formula; space group; theory; remark; bulk over shear modulus; longitudinal sound speed [km/s]; transverse sound speed [km/s]; mean sound speed [km/s]; Debye temperature [K]; minimum lattice thermal conductivity [W/(m K)]
Cu2Cr3SbS8; R-3m; DFT-r2SCAN; -; 1.92; 6.00; 3.33; 3.71; 422; 1.0
BiSb₃Te₆; P2₁/m; r2SCAN+rVV10; -; 3.29; 2.32; 1.08; 1.22; 111; 0.23
Sr₂CuFeO₃S; P4/nmm; DFT-r2SCAN; -; 1.83; 5.77; 3.24; 3.61; 438; 1.1
Y₅CuTe₄; I4/m; r2SCAN+rVV10; metallic, and in good metals electrons carry most of the heat; 1.72; 4.26; 2.44; 2.71; 265; 0.55
C10H14MgN4O8; P-1; r2SCAN+rVV10; -; 2.12; 4.43; 2.38; 2.66; 381; 1.2
Ti₆MoCo; I4/mmm; DFT-r2SCAN; metallic, and in good metals electrons carry most of the heat; 2.61; 5.67; 2.85; 3.20; 378; 1.0
TiCoRhAl; F-43m; DFT-r2SCAN; metallic, and in good metals electrons carry most of the heat; 1.88; 6.65; 3.71; 4.13; 519; 1.4
ScSnF₇; P2₁; DFT-r2SCAN; -; 1.02; 4.68; 3.05; 3.34; 421; 1.1
Cu₈O₇; I-4m2; DFT-r2SCAN; metallic, and in good metals electrons carry most of the heat; 5.93; 5.22; 1.94; 2.20; 293; 1.0
Cu2SeS3; Pm; DFT-r2SCAN; metallic, and in good metals electrons carry most of the heat; 2.61; 5.04; 2.54; 2.85; 328; 0.84
Gd₄GeO₈; Pnma; DFT-r2SCAN; -; 2.43; 5.01; 2.58; 2.89; 356; 0.97
LaSc(BO₃)₂; R-3; DFT-r2SCAN; -; 2.81; 7.09; 3.48; 3.91; 511; 1.5
HfTa₂Te₆; C2/m; r2SCAN+rVV10; metallic, and in good metals electrons carry most of the heat; 1.45; 2.64; 1.58; 1.75; 171; 0.35
CaHfIrO₆; P-31c; DFT-r2SCAN; -; 2.10; 4.99; 2.69; 3.01; 377; 1.0
LaCo6Ge4; P-6m2; DFT-r2SCAN; metallic, and in good metals electrons carry most of the heat; 1.57; 5.13; 3.01; 3.34; 413; 1.1
CuCoTiS₄; Imma; DFT-r2SCAN; -; 2.42; 6.25; 3.23; 3.62; 423; 1.1
La4As2PS; P2/m; r2SCAN+rVV10; metallic, and in good metals electrons carry most of the heat; 1.68; 4.93; 2.84; 3.15; 310; 0.64
SrAlGeF; P4/nmm; DFT-r2SCAN; metallic, and in good metals electrons carry most of the heat; 1.69; 4.92; 2.83; 3.15; 346; 0.81
PbO₂; P2₁/m; r2SCAN+rVV10; -; 1.84; 2.43; 1.36; 1.52; 176; 0.44
Na5H29I2O24; P-1; r2SCAN+rVV10; -; 2.65; 3.92; 1.96; 2.20; 311; 0.98
Y6RuO12; R-3; DFT-r2SCAN; -; 2.40; 6.65; 3.44; 3.85; 482; 1.3
RbK2TbV2O8; P-3m1; DFT-r2SCAN; -; 1.71; 4.80; 2.75; 3.05; 355; 0.88
N₂O₄; P2₁/c; r2SCAN+rVV10; -; 1.84; 3.30; 1.85; 2.06; 266; 0.74
Ca₂Pd₂Pt₂P₃; I-4m2; DFT-r2SCAN; metallic, and in good metals electrons carry most of the heat; 2.92; 4.80; 2.33; 2.62; 298; 0.77
PbTaF₇; P2₁/m; DFT-r2SCAN; -; 2.17; 3.53; 1.89; 2.11; 263; 0.72
YMgCu; P-62m; DFT-r2SCAN; metallic, and in good metals electrons carry most of the heat; 2.87; 4.49; 2.19; 2.46; 264; 0.64
La₈RhAg₂; C2/m; DFT-r2SCAN; metallic, and in good metals electrons carry most of the heat; 3.23; 2.70; 1.27; 1.42; 134; 0.29
ScIrAl₂; Cmcm; DFT-r2SCAN; metallic, and in good metals electrons carry most of the heat; 2.36; 5.22; 2.72; 3.04; 351; 0.89
KTl(HF₂)₂; I422; DFT-r2SCAN; -; 3.11; 3.14; 1.49; 1.68; 205; 0.57
ZrTi2Co3; P4/mmm; DFT-r2SCAN; metallic, and in good metals electrons carry most of the heat; 1.98; 5.95; 3.27; 3.64; 447; 1.2
ZnTa2O6; P42/mnm; DFT-r2SCAN; -; 2.28; 6.24; 3.28; 3.67; 484; 1.4
Ca₂Pd₃AuGa₄; P-4m2; DFT-r2SCAN; metallic, and in good metals electrons carry most of the heat; 6.39; 3.77; 1.36; 1.54; 171; 0.50